Simulation summary

Within GW (G0W0 from PBEsol), gamma-CuI (No. 216) (under biaxial strain of -2.25% in the (111) plane, other dimensions fixed) is found to have a calculated lowest direct band-gap energy E_dir of 2.261 eV. In the lab, unstrained CuI (F-43m) shows a band gap of 3.1 eV (approximate value).